Simulation summary

Al$_{9}$Co$_{2}$ (space group P2$_{1}$/c); r2SCAN; density: 3.71 g/cm³; energy above competing phases: -17 meV/atom; cohesive energy: 4.08 eV/atom; states at Fermi level: 0.23 per eV per atom; vs measured: density = 3.572 g/cm³ (X-ray), cohesive energy = 3.88 eV per atom (monoclinic, derived from measured formation enthalpy and elemental cohesive energies)
ScTh3P2O3N (space group P21/m); r2SCAN; density: 8.01 g/cm³; energy above competing phases: 22 meV/atom; cohesive energy: 7.06 eV/atom
MoScAgO$_{5}$ (space group Pca2$_{1}$); r2SCAN; density: 5.37 g/cm³; energy above competing phases: 42 meV/atom; cohesive energy: 5.63 eV/atom
AlGa$_{2}$Fe (space group Pmn2$_{1}$); r2SCAN; density: 5.99 g/cm³; energy above competing phases: -5 meV/atom; cohesive energy: 3.63 eV/atom
CaSc2Si2 (space group Cmmm); r2SCAN; density: 2.74 g/cm³; energy above competing phases: 170 meV/atom; cohesive energy: 4.47 eV/atom; states at Fermi level: 0.58 per eV per atom
NiMg$_{3}$Sb (space group P6$_{3}$/m); r²SCAN+rVV10; density: 4.03 g/cm³; energy above competing phases: 115 meV/atom; cohesive energy: 2.82 eV/atom; states at Fermi level: 0.38 per eV per atom
ZnLa$_{2}$SrO$_{5}$ (space group P4/ncc); r2SCAN; density: 6.26 g/cm³; energy above competing phases: 28 meV/atom; cohesive energy: 5.86 eV/atom
Al$_{3}$LaTe$_{6}$ (space group C2/c); r²SCAN+rVV10; density: 4.95 g/cm³; cohesive energy: 3.91 eV/atom
In$_{2}$Ge (space group P2$_{1}$/m); r2SCAN; density: 6.06 g/cm³; cohesive energy: 2.81 eV/atom; states at Fermi level: 0.32 per eV per atom
AlAsF$_{8}$ (space group C2/m); r2SCAN; density: 3.47 g/cm³; energy above competing phases: 39 meV/atom; cohesive energy: 4.19 eV/atom
NiGe$_{2}$O$_{6}$ (space group P4$_{2}$/mnm); r²SCAN+U; density: 6.08 g/cm³
TaGa$_{2}$O$_{5}$ (space group P1); r2SCAN; density: 7.17 g/cm³; energy above competing phases: 24 meV/atom; cohesive energy: 5.91 eV/atom
V$_{2}$Bi$_{5}$O$_{12}$ (space group C2); r²SCAN+U; density: 8.26 g/cm³; energy above competing phases: 79 meV/atom
MoNbKO$_{6}$ (space group P4bm); PBEsol; density: 4.38 g/cm³; energy above competing phases: 42 meV/atom
RhPt$_{3}$O$_{5}$ (space group P1); r2SCAN; density: 11.45 g/cm³; energy above competing phases: 69 meV/atom; cohesive energy: 4.66 eV/atom; states at Fermi level: 0.44 per eV per atom
AuCuNiSe (space group P2$_{1}$/m); r²SCAN+rVV10; density: 10.77 g/cm³; energy above competing phases: 61 meV/atom; cohesive energy: 4.04 eV/atom; states at Fermi level: 0.43 per eV per atom
SnCdBr$_{6}$ (space group R-3); r2SCAN; density: 4.90 g/cm³; energy above competing phases: 88 meV/atom; cohesive energy: 2.33 eV/atom
WGe$_{2}$ (space group I4/mmm), without spin polarization; r2SCAN; density: 12.10 g/cm³; cohesive energy: 5.12 eV/atom; states at Fermi level: 0.194 per eV per atom; vs measured: WGe2 (MoSi2 type, I4/mmm): density = 12.1 g/cm³ (X-ray density, Ge-rich limit of homogeneity range, X-ray powder diffraction)
HfTbNa$_{3}$O$_{5}$ (space group P4/nmm); r2SCAN; density: 5.65 g/cm³; energy above competing phases: 318 meV/atom
Zr2NbGe2 (space group P4/mbm); r2SCAN; density: 7.55 g/cm³; energy above competing phases: 17 meV/atom; cohesive energy: 5.95 eV/atom; states at Fermi level: 0.38 per eV per atom
Zr5Si4 (space group Pnma); r2SCAN; density: 5.66 g/cm³; cohesive energy: 6.18 eV/atom; states at Fermi level: 0.432 per eV per atom; vs measured: Zr5Si4 (P41212): density = 5.682 g/cm³ (X-ray)
Zr$_{6}$Ca$_{13}$O$_{18}$ (space group R-3); r2SCAN; density: 4.52 g/cm³; cohesive energy: 6.00 eV/atom
CsZn4Fe5S12 (space group P1); r2SCAN; density: 3.67 g/cm³; energy above competing phases: 48 meV/atom; cohesive energy: 3.74 eV/atom
BiPdNd$_{2}$ (space group C2/c), without spin polarization; r2SCAN; density: 8.74 g/cm³; states at Fermi level: 0.759 per eV per atom